Crystal, Symmetry, Theory, Bulk modulus [GPa]
CdLiNaSiS2Se2, #1, PET-MAD-S 1.6 (machine-learned potential), 37